DFT results

- a free-standing (001) film of 6 cation layers cut from polar orthorhombic (Pca21) HfO2, polar axis c, 1×2 cell, with 2 × (OH⁻ added on the positive face and H⁺ added on the negative face), doped with 1 Ca for Hf and 1 O vacancy per 52 Å² cell, dopants in the outermost cation layer at the polarization's negative face: r²SCAN+rVV10 (remark: not checked against measurements) mean effective coordination number of Ca 4.8, mean bond length of Ca 2.299 Å, mean Bader charge of Ca 1.62 e, shortest distance from Ca to O vacancy 2.08 Å, mean change in the bond vectors far from the dopants 0.01 Å